DFT results

Formula; Case; Functional; Remark; Result
the reaction MoCp(CO)(NO)* → Mo(CO)(NO)* + (Cp)* on Mo(321); -; r²SCAN+rVV10//rev-vdW-DF2; "the same calculation in rev-vdW-DF2 missed its lab check; the barrier may be too low, as DFT didn't follow the whole path; the saddle is mainly another motion than the bond's breaking"; Ea from the adsorbed reactant 0.20 eV
Er-doped wurtzite AlN with Er on 16.7% of cation sites; stress-free, one quasi-random Al40Er8N48 cell; r²SCAN+rVV10; -; "CN_eff(Al) 4.0; average length of bonds to Al 1.906 Å; CN_eff(Er) 4.0; average length of bonds to Er 2.189 Å; CN_eff(N) 3.7; average length of bonds to N 1.923 Å"
clean (111) facet of Cu2O; etch step HCl(g) → Cl (on 1 Cu) + H (on 1 O) (HCl splitting its H-Cl bond, starting over Cu and O), 1.24 nm² cell; rev-vdW-DF2//r²SCAN+rVV10; "not checked against measurements; the surface is metastable, as it has a lower form"; ΔE_rxn from isolated reactants to product -1.62 eV
gas-phase dissociative ionization e⁻ + GeCl(NMe2)2 → GeCl(NMe2)⁺ + NMe2 + 2 e⁻; -; ωB97M-V//ωB97X-D3(BJ); not checked against measurements; reaction threshold energy from thermochemistry at 0 K 9.19 eV
zinc-blende indium phosphide; N_{P}, charge 0, Td symmetry, atom: the defect's N, with 4 In as neighbours; r²SCAN; -; "Einstein frequency along the stiffest axis (all other atoms fixed) 425 cm^-1; Einstein wavenumber along the intermediate principal axis (all other atoms fixed) 425 cm^-1; lowest vibrational wavenumber from the single-atom partial Hessian (all other atoms frozen) 425 cm^-1"
pair of neutral H and Sr atoms in vacuum; lowest electronic state found, positive if the Sr end is positive; scalar-relativistic r²SCAN; -; "μ(R = 1.2 Å) 1.21 D; μ(R = 1.3 Å) 1.31 D; μ(R = 1.4 Å) 1.42 D; μ(R = 1.5 Å) 1.56 D; μ(R = 1.6 Å) 1.74 D"
SiO2 on the {0001} faces of 4H-SiC; "O atom (bonded to 1 H at 0.98 Å and 2 Si at 1.76 Å; 4.2 Å from the defect's centre; 4.3 Å into the amorphous SiO2 from the interface at the Si face (0001) of 4H-SiC) at an O vacancy (charge +2; 3.8 Å into the amorphous SiO2 from the interface at the C face (000-1) of 4H-SiC) in a stack"; PBEsol ΔSCF on HSE06 geometries; "atoms' shifts narrowly missed their lab check; one small model of the interface; atoms move off their sites; not converged with the cell's size"; "O 1s binding energy shift relative to the average inside the defect-free amorphous SiO2 3.68 eV; initial-state (IS) core-level shift ΔEIS of O 1s, with the mean binding energy inside the defect-free amorphous SiO2 taken as zero 3.58 eV"
bare β-Si3N4(0001); "surface N atom (bonded to 2 Si, and to B of the adsorbate; 0.3 Å below the adsorbate-free surface's top heavy atom) beside reacted BCl3 (split into BCl2 (on N and Si) and Cl (on Si)), coverage 0.67 per nm²"; r²SCAN on r²SCAN+rVV10 geometries; "the surface is metastable, as it has a lower form; other products may be lower"; "Bader atomic charge q(N) in the electronic ground state -2.29 e; Bader charge on N in the core-hole state, including the charge of the hole -1.73 e"
amorphous In-Ga-Zn oxide (In:Ga:Zn = 1:1:2); "H atom (of a hydroxyl; nearest O at 1.018 and 1.58 Å; its O has Zn at 2.13 Å (which has 4 O), In at 2.17 Å (5 O), In at 2.39 Å (5 O)) at interstitial H (charge +1; as a hydroxyl; nearest metals In at 2.5 Å, Zn at 2.5 Å, In at 2.7 Å, In at 2.7 Å and Zn at 2.7 Å)"; HSE06 on r²SCAN geometries; "such values missed their lab check, which had only other elements; a learned potential made the glass"; "nuclear quadrupole coupling constant C_Q of ²H 0.155 MHz; asymmetry parameter η of the electric field gradient tensor 0.05"
cubic-phase TaN (100) surface, bare before adsorption, with 10.4 × 10¹⁴ F atoms/cm² adsorbed; 0.77 nm² cell; RPBE//r²SCAN+rVV10; "r2SCAN+rVV10's magnetism here may be an artefact; the slab may be too thin; the starting surface has a lower form"; "work function Φ 6.73 eV; Δφ vs. the unmodified surface 3.79 eV"
SiHI3/Mo3Si(110) (Si-terminated); -; detailed balance with unit sticking on RPBE//rev-vdW-DF2; the same calculation in rev-vdW-DF2 missed its lab check on binding energies; "base-10 logarithm of the desorption rate constant in s⁻¹ at 200 °C 10.4; base-10 logarithm of the desorption rate constant in s⁻¹ at 300 °C 11.5; base-10 logarithm of the desorption rate constant in s⁻¹ at 400 °C 12.3"
gas-phase dissociative electron attachment e⁻ + Sc(OMe)2 → Sc(OMe)⁻ + OCH3; -; B2GP-PLYP-D3(BJ)//ωB97X-D3(BJ); not checked against measurements; reaction threshold energy from thermochemistry at 0 K 4.39 eV
TiN(100) (clean surface); "reaction MeSH → CH3S* + H* (by C-H scission, with the H going to the surface's N; MeSH = methanethiol), 1.16 nm² cell, gas at 10 Pa"; transition-state theory on rev-vdW-DF2//r²SCAN+rVV10; "this method missed its lab check on sticking probabilities; with estimated vibrations"; log10(k/s⁻¹) from the adsorbed state at 250 °C 1.6
amorphous ternary oxide containing gallium and zinc in a mole ratio of 1 to 1; "O atom (bonded to 2 Ga and 2 Zn; 2.92 Å from the defect) at an O vacancy holding one H (charge +1; as H on metal; the missing O was bonded to 1 Ga and 3 Zn; nearest metals Zn at 1.7 Å, Zn at 1.8 Å, Zn at 2.6 Å, Ga at 3.2 Å and Ga at 3.2 Å)"; LAK on r²SCAN geometries; "such values missed their lab check; a learned potential made the glass; includes a lasting rearrangement of the glass"; ¹⁷O quadrupolar coupling constant C_Q 2.25 MHz
CrO2Cl2 on an otherwise clean Cu(111) surface; coverage 1.14 per nm², intact; r²SCAN+rVV10; -; "Q_Bader(adsorbate), net -1.25 e; ΔΦ 0.42 eV; adsorbate magnetic moment, Hirshfeld spin analysis, magnitude 1.91 μ_B"
clean Y2O3(111), bixbyite (D5_3) structure; ligand transfer O* + SF4 → O-SF3* + F*, which hands F to a top Y atom (originally bonded to 5 O), 1.94 nm² cell; ωB97M-V//r²SCAN+rVV10; "not checked against measurements; the ligand ends on another atom"; ΔE_rxn (separated reactants → product, most favourable site found) -4.06 eV